Q: What does PBEsol give for Ir2GeSi (P4/nmm)?
A: The near-Fermi-level density of states (DOS, window half-width ≈ 0.2 eV) is 0.720 states/eV per atom.